First-principles data

| compound | symmetry | case | method | remark | defect formation enthalpy ΔH_f [eV] |
|---|---|---|---|---|---|
| Rh4PdAl5 | P4/mmm, tetragonal | neutral vacancy on the Pd sublattice, pure-element reservoirs, 40-atom supercell | rev-vdW-DF2 | doubtful: it includes the strain energy of another functional's geometry | 1.6 |
| TbRuGa3 | Pm-3m | neutral O interstitial, 30-atom cell, from the pure elements | MS1 | doubtful: it includes the strain energy of another functional's geometry | -2.0 |
| Pb3CdSnS5 | Cm, monoclinic | neutral H interstitial defect, pure-element reservoirs, 30-atom supercell | WC | doubtful: it includes the strain energy of another functional's geometry | 1.1 |
| Li4CuCl5 | R3m, rhombohedral | neutral vacancy on the Cl sublattice (site 4 of 5), pure-element reservoirs, 40-atom supercell | LDA | doubtful: it includes the strain energy of another functional's geometry | 5.0 |
| NaCaLuH6 | P-6 | neutral He interstitial, 27-atom cell, from the pure elements | r²SCAN+rVV10 | - | 0.8 |
| Zn2TiO4 (dizinc titanate) | Fd-3m, cubic | neutral vacancy on the Zn sublattice, pure-element reservoirs, 28-atom supercell | MS-B86bl | doubtful: it includes the strain energy of another functional's geometry | 5.0 |
| SnGe2STe2 | P3m1, trigonal | neutral vacancy on the S sublattice, pure-element reservoirs, 24-atom supercell | MS0 | doubtful: it includes the strain energy of another functional's geometry | 2.4 |
| Y3NiGa3Si2 | P31m | neutral Y vacancy, 27-atom cell, from the pure elements | r²SCAN | - | 3.2 |
| TaMo3Ge4Si4 | Pm, monoclinic | neutral vacancy on the Si sublattice (next to 3 Ge, 3 Mo, 2 Si and 2 Ta), pure-element reservoirs, 24-atom supercell | r²SCAN | - | 3.8 |
| ordered Ba0.5Sr0.5Te | P4/mmm, tetragonal | neutral vacancy on the Ba sublattice, pure-element reservoirs, 32-atom supercell | PBEsol | - | 6.1 |
| Ca2ZrPbO6 | R3, rhombohedral | neutral Pb antisite on the Ca site (site 1 of 2), pure-element reservoirs, 40-atom supercell | PET-OMAD-S (machine-learned potential) | - | 4.5 |
| Cu2GaAlO4 | Pmma, orthorhombic | neutral vacancy on the O sublattice (next to 1 Al, 1 Cu and 2 Ga), pure-element reservoirs, 32-atom supercell | HSE06 | doubtful: it includes the strain energy of another functional's geometry | 5.0 |
| ordered Ta0.5Nb0.5P | C2, monoclinic | neutral vacancy on the P sublattice (site 3 of 4), pure-element reservoirs, 36-atom supercell | PET-OMat-S (machine-learned potential) | - | 4.1 |
| TaW5 | C2/m, monoclinic | neutral Ta antisite on the W site (site 1 of 3), 36-atom host supercell, Ta-rich regime | HSE06 | doubtful: it includes the strain energy of another functional's geometry | -0.5 |
| Y8SnSb3Te4 | R-3m, rhombohedral | neutral vacancy on the Sb sublattice, pure-element reservoirs, 32-atom supercell | PET-OMAD-S (machine-learned potential) | - | 3.5 |
| Sc6Ir5Pt | Cmmm, orthorhombic | neutral vacancy on the Ir sublattice (site 2 of 3), pure-element reservoirs, 36-atom supercell | PBEsol | - | 1.9 |
| CsKSiH6 | F-43m | neutral H interstitial, 72-atom cell, from the pure elements | MACE-MPA-0 (machine-learned potential) | - | 0.3 |
| La5GeSe4 | I4/m | neutral La vacancy (next to 2 Ge and 4 Se), 30-atom cell, from the pure elements | r²SCAN | - | 3.4 |
| Mo3Rh5 | Amm2, orthorhombic | neutral Rh antisite on the Mo site (site 3 of 3), 32-atom host supercell, Rh-rich regime | r²SCAN | - | -0.4 |
| NbRuAu | Cmcm, orthorhombic | neutral Au antisite on the Nb site, pure-element reservoirs, 36-atom supercell | PBEsol | - | 0.9 |
| Rb2PdSSe | Imm2, orthorhombic | neutral vacancy on the Pd sublattice, pure-element reservoirs, 35-atom supercell | PBEsol | doubtful | 2.5 |
| FrY2F7 | Cmmm | neutral F vacancy (site 1 of 3), 30-atom cell, from the pure elements | PBEsol | - | 6.5 |
| Ti3Bi | C2, monoclinic | neutral vacancy on the Ti sublattice (11-fold site), 32-atom host supercell, Ti-rich regime | PBEsol | - | 1.8 |
| Cd5B3O9F | Cm, monoclinic | neutral vacancy on the O sublattice (site 1 of 5), pure-element reservoirs, 36-atom supercell | HSE06 | doubtful: it includes the strain energy of another functional's geometry | 4.6 |
| Ti4Rh5Cu | P4/mmm, tetragonal | neutral vacancy on the Rh sublattice (site 1 of 3), pure-element reservoirs, 40-atom supercell | PET-OMAD-S (machine-learned potential) | - | 2.4 |
| MgCu3Zn9 | P-1, triclinic | neutral Mg antisite on the Cu site (next to 2 Cu and 8 Zn), pure-element reservoirs, 26-atom supercell | r²SCAN | - | 0.9 |
| K3AlO3 | C2/m | neutral Al vacancy, 28-atom cell, from the pure elements | r²SCAN | - | 11.1 |
| CaGaAlS4 | Cmcm | neutral S vacancy (4-fold site), 56-atom cell, from the pure elements | r²SCAN | - | 3.6 |
| VNi2Si3 | P-4m2, tetragonal | neutral vacancy on the Si sublattice (site 3 of 3), pure-element reservoirs, 24-atom supercell | PET-OMat-S (machine-learned potential) | - | 2.3 |
| SrPtCuAl5 | Imm2, orthorhombic | neutral Al antisite on the Pt site, pure-element reservoirs, 32-atom supercell | PET-OMat-S (machine-learned potential) | - | 2.9 |
| Ge3SSeTe | P1, triclinic | neutral Li interstitial defect, pure-element reservoirs, 36-atom supercell | r²SCAN+rVV10 | - | -0.5 |
| CoPtF6 | P-31c | neutral Pt vacancy, 48-atom cell, from the pure elements | HSE06 | doubtful: it includes the strain energy of another functional's geometry | 6.1 |